First-principles data

## AlB$_3$N$_4$ in Amm2
LDA results
theoretical band gap: 2.32 eV